crystal	symmetry	case	functional	remark	magnetic moment [Bohr magnetons per atom]	experiment
Co2Ag	P-3m1	(10-10) surface, 6.8 Å film	PBEsol	-	1.16	-
CrCoTe2Br2	P-1	-	optB88-vdW	-	0.50	-
Ir3Co	I4/mmm	-	LDA	-	0.27	-
RuCo6Zn	P4/mmm	-	r2SCAN	-	1.49	-
Mn3Pt2Ni5	Pmmm	(110) face, 6.3 Å film	r2SCAN	-	1.71	-
Co5Ga4Al	P4/mmm	(101) face, 11.1 Å film	LDA	doubtful	0.14	-
Fe2Bi3SbF16	Cm	-	r2SCAN	-	0.36	-
Li2NbVSe4	P-6m2	(11-20) face, 3.4 Å film	PBEsol	doubtful	0.25	-
MnSn4Se5	I4	-	PBEsol	-	0.50	-
MnSi2	-	(001) film, about 15 Å thick, with Au for the outermost Si	LDA	-	0.35	-
SrMnRhGe2	-	(100)-oriented film, about 8 Å thick	HISS	-	0.73	-
TaVSn2Se8	P-1	-	r²SCAN+D3(BJ)-ATM	-	0.15	-
UCuPO	P4/nmm	(100) face, 5.6 Å film	PBEsol	-	0.45	-
orthorhombic MnCoGe	-	-	GAM	-	1.33	saturation moment per atom = 1.38 μB (TiNiSi type, approximate)
Mn3Fe6Si2Ge	Immm	-	HSEsol	doubtful: the cell isn't fully relaxed	2.23	-
trimanganese silicide	Fm-3m	-	LDA	-	0.34	-